DFT results

lithium lead cerium selenide Li2PbCeSe4 (P2/m) by r2SCAN -> Pb 6s electron count per atom (filled states) 1.9, centre of gravity of the occupied Pb 6s states with respect to the top of the valence band -6.86 eV, Pb 6p electron count per atom (filled states) 1.6, Ce 5d electron count per atom (filled states) 2.1, Ce 4f electron count per atom (filled states) 1.0, centre of gravity of the occupied Ce 4f states with respect to the top of the valence band -1.24 eV
C9H6Cu3O9 (P2_1/m) by r2SCAN+rVV10 -> Cu 3d electron count per atom (filled states) 9.2, centre of gravity of the occupied Cu 3d states with respect to the top of the valence band -2.06 eV, H 1s electron count per atom (filled states) 0.5, centre of gravity of the occupied H 1s states with respect to the top of the valence band -6.25 eV, C 2p electron count per atom (filled states) 2.5, centre of gravity of the occupied C 2p states with respect to the top of the valence band -5.52 eV
intermetallic ScFeZn11 (C2/m) by r2SCAN -> Sc 3d electron count per atom (filled states) 2.3, centroid of the occupied Sc 3d PDOS (EF = 0) -1.63 eV, Fe 3d electron count per atom (filled states) 7.0, centroid of the occupied Fe 3d PDOS (EF = 0) -2.64 eV, Zn 3d electron count per atom (filled states) 10, centroid of the occupied Zn 3d PDOS (EF = 0) -7.80 eV
Sc3(SeO3)4F (P63) by r2SCAN -> F 2p electron count per atom (filled states) 5.6, centre of gravity of the occupied F 2p states with respect to the top of the valence band -3.58 eV
lanthanum copper gallium silicide LaCuGa2Si (Imm2) by r2SCAN -> Ga 4s electron count per atom (filled states) 1.0, centroid of the occupied Ga 4s PDOS (EF = 0) -7.47 eV, Ga 4p electron count per atom (filled states) 2.2, centroid of the occupied Ga 4p PDOS (EF = 0) -3.82 eV, Si 3p electron count per atom (filled states) 2.9, centroid of the occupied Si 3p PDOS (EF = 0) -3.73 eV
scandium platinum gallium silicide Sc2Pt4GaSi3 (P-4m2) by r2SCAN -> Sc 3d electron count per atom (filled states) 1.8, centroid of the occupied Sc 3d PDOS (EF = 0) -2.26 eV, Pt 5d electron count per atom (filled states) 9.0, centroid of the occupied Pt 5d PDOS (EF = 0) -4.64 eV, Ga 4s electron count per atom (filled states) 1.1, centroid of the occupied Ga 4s PDOS (EF = 0) -7.55 eV
intermetallic Sr3Ir4Zn2 (C2/m) by r2SCAN -> Ir 5d electron count per atom (filled states) 8.3, centroid of the occupied Ir 5d PDOS (EF = 0) -2.75 eV, Zn 3d electron count per atom (filled states) 10, centroid of the occupied Zn 3d PDOS (EF = 0) -7.43 eV
C15H19ClO3 (P-1) by r2SCAN+rVV10 -> C 2p electron count per atom (filled states) 2.8, centre of gravity of the occupied C 2p states with respect to the top of the valence band -4.47 eV, H 1s electron count per atom (filled states) 0.7, centre of gravity of the occupied H 1s states with respect to the top of the valence band -4.88 eV, O 2p electron count per atom (filled states) 4.5, centre of gravity of the occupied O 2p states with respect to the top of the valence band -3.46 eV